Calculated properties

Within DFT-PBEsol, Cl diffusion along the Σ17 (410)[001] symmetric tilt grain boundary in fcc Cu (remark: the same calculation in r2SCAN missed its lab check) is found to have a solute segregation energy from the preferred site in bulk copper (negative for binding) of -1.35 eV.

Ti diffusion along the coincidence interface of Cu(111) with N-terminated WC-type TaN(0001) (matched at 4:3 surface cells, rotated by 30°, TaN strained by -0.6% and -0.6%) was studied in DFT-PBEsol (remark: the same calculation in r2SCAN missed its lab check; an idealized interface; may depend on the cell's width), where its solute segregation energy from the preferred site in bulk copper (negative for binding) equals -3.01 eV.